Calculated properties

## ReAu2Cl6 (R-3)
rVV10 results
remark: not the ground state
lowest optical phonon frequency at Γ (imaginary shown as negative): 36.50 1/cm

## tetragonal V<sub>6</sub>PtPd (No. 123), (001)-plane biaxial strain: +1%
r2SCAN meta-GGA results
density of states within about 0.2 eV of the Fermi energy: 1.256 states/eV per atom

## monoclinic CdZn<sub>3</sub>Te<sub>4</sub> (No. 8), at 12 GPa
PBE+D3(BJ) results
computed lowest direct bandgap: 0.983 eV

## SnGeSeTe, sheet, -0.8% uniaxial strain in its plane, at right angles to a shortest lattice vector
PBE+D3(BJ) results
remark: doubtful
ionization energy: 4.3 eV

## tetragonal MnPtCoPd (No. 99), fixed MnFeCoPd cell
WC results
density of states within about 0.2 eV of the Fermi energy: 1.212 states/eV per atom
⟨v<sub>F</sub>⟩: 2.322 10⁵ m/s
spin polarization around the Fermi energy: -47.21 %
largest on-site spin moment: 3.377 μB

## orthorhombic In<sub>3</sub>P<sub>2</sub>As (No. 25), +2% biaxial strain in (001), no Poisson relaxation
PET-OMat-S+D3(BJ) (machine-learned potential) results
strain energy: 8.408 meV atom⁻¹
half-trace of the in-plane stress tensor (compression negative): 2.420 GPa

## LiO<sub>4</sub>Cl, freestanding sheet
SevenNet-0 (machine-learned potential) results
in-plane ⟨Y<sub>2D</sub>⟩: 21.15 N/m

## monoclinic InAlSe<sub>2</sub> (No. 8), uniaxial strain ∥ [100]: -1%
PBE+D3(BJ) results
remark: doubtful
average electron effective mass: 0.24 mₑ

## GaAs
r2SCAN meta-GGA results
ρ: 5.272 g/cm3
average nearest-neighbor distance: 2.455 Å
lattice parameter along the a axis: 5.670 Å
Ga-site bond length averaged over the 4 nearest neighbours: 2.455 Å
lab value: density 5.36 g/cm³ (zincblende), a = 5.65 Å (unstrained)

## PbSrNb2O6 (P4/mmm)
WC results
density of states within about 0.2 eV of the Fermi energy: 0.310 states/eV per atom

## Sr3CdIrO6 (R-3c)
DFT-LDA results
average volume per atom: 13 Å³/atom

## cubic LiCaSnNbO<sub>6</sub> (No. 216)
DFT (PBEsol) results
remark: doubtful
hole effective mass m<sub>h</sub>* harmonically averaged over directions: 1.374 mₑ

## rhombohedral Mg<sub>2</sub>CdZn<sub>2</sub>O<sub>5</sub> (No. 160), uniaxial strain ∥ [0001]: +3%
DFT (PBEsol) results
average electron effective mass: 0.19 mₑ

## monoclinic ZnCd<sub>2</sub>Hg<sub>3</sub>S<sub>3</sub>Te<sub>3</sub> (No. 8), (001)-plane biaxial strain: +1%
DFT (PBEsol) results
strain energy: 1.583 meV atom⁻¹
half-trace of the in-plane stress tensor (compression negative): 0.866 GPa

## monoclinic NaPS<sub>3</sub> (No. 12)
DFT (PBE) results
average volume per atom: 25 Å³/atom

## hexagonal TiAs (No. 194), -1.5% uniaxial deformation along [1-100], cell otherwise fixed
LDA+SOC results
density of states within about 0.2 eV of the Fermi energy: 0.458 states/eV per atom

## TaMoSe4 (P-6m2), +2.4% uniaxial strain along [1-100], other dimensions held
PBE+D3(BJ) results
computed band-gap energy: 0.0 eV

## BaHf2O6Sr (P4/mmm)
GW (G0W0@PBE) results
computed band-gap energy: 5.2 eV

## BiRuO3 (R3c), -4.5% uniaxial strain along [0001], other dimensions held
DFT (PBEsol) results
average nearest-neighbor distance: 2.078 Å
minimum first-shell distance around O: 2.014 Å
longest O–X distance (X = first-shell neighbor): 2.036 Å

## orthorhombic AlB<sub>5</sub>As<sub>6</sub> (No. 38)
rev-vdW-DF2 results
remark: doubtful
lattice parameter along the a axis: 7.349 Å

## orthorhombic CoSbH<sub>3</sub> (No. 63)
rev-vdW-DF2 results
ρ: 5.671 g/cm3
average nearest-neighbor distance: 1.476 Å
lattice parameter along the a axis: 3.246 Å
lattice parameter c: 4.870 Å
Sb-site bond length averaged over the 3 nearest neighbours: 2.410 Å

## SnSiC2 (P-6m2)
DFT-LDA results
elastic constant C<sub>33</sub>: 35.90 GPa
elastic constant C<sub>44</sub>: 7.08 GPa

## InSnO3Br (Pmmm), +2.4% biaxial strain in the (001) plane, other dimensions held
DFT (PBEsol) results
remark: doubtful
density of states within about 0.2 eV of the Fermi energy: 0.171 states/eV per atom
strain energy: 15.70 meV atom⁻¹

## cubic AuCu<sub>2</sub>Ti (No. 216)
SevenNet-0 (machine-learned potential) results
remark: without LO-TO splitting
top zone-centre optical mode: 168 1/cm